DFT results

Formula  Space group  Case  Functional  Work function Φ [eV]
RbCuFCl2  I4/mcm  (100) surface, 14.6 Å film  r2SCAN+D4  6.33
ZrCoNiSn  F-43m, cubic  (110) facet, 8.8 Å thick film  DFT-r2SCAN  3.95
AuCu3-type YbSn3  -  (111) facet, 5.3 Å thick film  DFT-PBEsol  3.58
Sc4BBrCl4  C2/m, monoclinic  (010) facet, 7.1 Å thick film  vdW-DF3-opt2  3.17